First-principles data

Zr6WPt in I4/mmm, at p = 3 GPa by DFT (r2SCAN) -> volume 20.2 A^3/atom
Ta3Nb3As3Sb2P in C2, at p = 2 GPa by r2SCAN+SOC -> volume 18.2 A^3/atom
ordered Ge1.5Si1.5C in Pmm2 by GFN1-xTB (tight binding) -> volume 17.1 A^3/atom
Au4Sn2Se3STe2 in P1 by r2SCAN0 -> volume 29.3 A^3/atom
V5Pt in Cmmm by MACE-MPA-0 (machine-learned potential) -> volume 13.6 A^3/atom
Ba6ZrSe5O3 in Fmm2 by DFT (r2SCAN) -> volume 30.5 A^3/atom
In2SbTe in P4/mmm by DFT (PBEsol) -> volume 28.2 A^3/atom
Co2Pt2CuAl in P4mm by EAM (force field) (remark: doubtful: it relaxed to a cell whose proportions differ from the given one's by over 8%) -> volume 13.2 A^3/atom
ordered Al0.25Ga0.75O in C2 by hybrid DFT (HSE06) -> volume 13.3 A^3/atom
ordered Sr0.5Ca0.5Si2 in P-3m1 by DFT (PBEsol) -> volume 21.8 A^3/atom
ZnCd3O8 in R-3 by MACE-MPA-0 (machine-learned potential) -> volume 12.2 A^3/atom
Hf2Al in P63/mmc by SCAN+rVV10 -> volume 19.2 A^3/atom
NbRuSi in P-6m2, (10-10) biaxial strain, ε = +3% by BLYP -> volume 16.3 A^3/atom
ordered In0.5Ga0.5S in P2_1/m by DFT (r2SCAN) -> volume 28.3 A^3/atom
BaSrTiTe4 in P21/m by PBE0+SOC -> volume 37.2 A^3/atom
lead(IV) sulfide (PbS2) in Pa-3 by DFT (PBEsol) -> volume 26.8 A^3/atom